formula; system; method; remark; result
the reaction 5/8 WSi2(s) + WCl5(g) → 13/8 W(s) + 5/4 SiCl4(g); -; rev-vdW-DF2; this method missed its lab check, putting depositions too far uphill; "reaction energy (electronic) -2.40 eV; reaction free energy at 200 °C with each gas at 1 bar -2.44 eV; reaction free energy at 300 °C with each gas at 1 bar -2.44 eV; reaction free energy at 400 °C with each gas at 1 bar -2.45 eV"
amorphous InGaZnO4 (cooled at 3 K/ps); "O atom (neighbours Ga at 1.94 Å (which has 5 O), Zn at 2.00 Å (4 O), Zn at 2.00 Å (4 O), Ga at 2.05 Å (4 O); 2.39 Å from the defect) at interstitial H (charge -1; as H on metal; nearest metals Ga at 1.7 Å, Zn at 1.9 Å, Ga at 2.4 Å, Ga at 2.6 Å and Ga at 3.2 Å)"; r2SCAN ΔSCF; "not checked against measurements; a learned potential made the glass; usually not the lowest form at this charge; without the cell's charged background, about 0.2 eV higher per unit of positive charge"; XPS chemical shift ΔEb of the O 1s level relative to its mean in the defect-free film -0.26 eV
atomic F adsorbed on α-cristobalite SiO2(101) with 4.9 NH2 per nm²; coverage 0.61 per nm², reacted: HF (with H from the surface, unbound); RPBE-D3//r2SCAN+rVV10; "not checked against measurements; the surface is metastable, as it has a lower form; other products may be lower"; reactive adsorption energy relative to the gas-phase molecule (negative = exothermic) -1.78 eV
an isolated pair of neutral Ne and Xe atoms; lowest electronic state found; scalar-relativistic r2SCAN; -; "highest occupied molecular orbital energy at a separation of 0.2 Å -2.79 eV; highest occupied molecular orbital energy at a separation of 0.25 Å -3.31 eV; highest occupied molecular orbital energy at a separation of 0.3 Å -4.21 eV; highest occupied molecular orbital energy at a separation of 0.35 Å -1.40 eV; highest occupied molecular orbital energy at a separation of 0.4 Å -1.76 eV; highest occupied molecular orbital energy at a separation of 0.45 Å -1.97 eV"
isolated slab with 5 metal-atom layers built from bulk ferroelectric Pca21 ZrO2 in the (111) orientation; polar axis along c, 1 HF adsorbed on each surface per 46 Å² cell; one-shot HSE06 on r2SCAN+rVV10 orbitals and geometries; not checked against measurements; energy of the parent bulk crystal relative to the bulk monoclinic (P21/c) phase 62.4 meV per cation
the gas-phase dissociation Ir(CO)2 → Ir(CO) + CO; -; r2SCAN-D4//ωB97X-D3(BJ); not checked against measurements; BDE(0 K) 2.26 eV
zincblende Si0.5Ge0.5; B on the Si site (BSi), an ordered alloy, charge -1, atom: B with 4 Ge at 2.14 to 2.15 Å, part of the defect; PBEsol ΔSCF on r2SCAN geometries; "such values missed their lab check, which had only other elements; metastable, as the same atoms form a lower defect; one k-point can split like atoms by about 0.3 eV"; B 1s binding energy minus that of boron substituting for germanium in charge state -1 0.39 eV
formation of CH2N* and an adsorbed hydrogen atom from CH3N* on silicon-terminated C49-type TiSi2(021) (Miller indices for a < c < b); -; harmonic transition-state theory on r2SCAN+rVV10//rev-vdW-DF2; the same calculation in rev-vdW-DF2 missed its lab check on barriers; "log10(k1/s⁻¹), forward step, T = 200 °C 4.0; log10(k1/s⁻¹), forward step, T = 300 °C 5.5; log10(k1/s⁻¹), forward step, T = 400 °C 6.6; log10 of the reverse reaction rate per site in s⁻¹ at unit coverages and 300 °C 6.4"